- In$_{2}$NaI$_{3}$ (Immm): GAM transverse speed of sound in a polycrystal 1.159 km/s, elastic Debye temperature 108.7 K
- Ni3Si (Pm-3m): rev-vdW-DF2 volume 10.6 Å³/atom
- AlGa$_{3}$BP$_{5}$ (R3m): DFT (PBEsol) shear modulus (Hill average) 55.58 GPa, Young's modulus (Hill average) 139.1 GPa, elastic constant C11 165.7 GPa, elastic constant C12 54.82 GPa, elastic constant C13 47.88 GPa
- Au5Cu3 (I4mm): r²SCAN+SOC density of states within about 0.2 eV of the Fermi level 0.272 states/eV per atom
- Li2CdSiS2Se2 (Pm): DFT-LDA electron effective mass 0.23 m_e
- Al$_{4}$PtCo$_{2}$ (R$\bar{3}$m): DFT (PBEsol) formation energy -0.65 eV/atom
- Sn$_{3}$NbSe$_{8}$ (P$\bar{3}$m1): rev-vdW-DF2 density of states within about 0.4 eV of the Fermi level 0.255 states/eV per atom
- strontium tungstate (SrWO$_{4}$) (P2/c), ε = +3% along [001], all other strain components zero: DFT (PBEsol) (remark: doubtful) electron effective mass 4.32 m_e